rev-vdW-DF2//PBE0-D3(BJ) predicts that the gas-phase reaction Nb2(CH3O)10 → 2 Nb(CH3O)5 (remark: not checked against measurements) has a dissociation enthalpy at 298 K of 122.3 kJ/mol.
r²SCAN+rVV10 on rescaled PBEsol geometries predicts that the (223) facet of nickel disilicide (NiSi$_{2}$) (fluorite structure, unreconstructed, vicinal to (111), terraces terminated by a complete Si-Ni-Si trilayer, third most stable edge termination in PBEsol at mid-range chemical potentials, lowest-coordinated atom 4-fold Ni, Si deficit of 1 per period relative to bulk plus terraces) (remark: not checked against measurements) has a work function of 4.63 eV.
DFT-r2SCAN predicts that Sn on La's site in hexagonal La2O3 (space group P-3m1) (charge +1, on the O site with 4 La at 2.37 to 2.45 Å, atom: O with 4 La at 2.30 to 2.56 Å and 3 O at 2.84 to 2.87 Å, part of the defect) has a Bader charge of O (ground state) of -1.35 e.
HSE06 ΔSCF on r²SCAN geometries predicts that an In atom (neighbours O at 2.05, 2.06, 2.16, 2.25, 2.37 and 2.51 Å; nearest metal Zn at 3.24 Å; 2.63 Å from the defect) at interstitial H (charge +1; as a hydroxyl; nearest metals Ga at 2.5 Å, In at 2.5 Å, In at 2.6 Å, Ga at 2.7 Å and In at 2.8 Å) in a-InGaZnO (In:Ga:Zn = 4:2:3) (remark: not checked against measurements; a learned potential made the glass; without the cell's charged background, about 0.2 eV higher per unit of positive charge) has a core-level In 3d binding-energy shift (relative to its element's mean in the defect-free film) of 0.34 eV.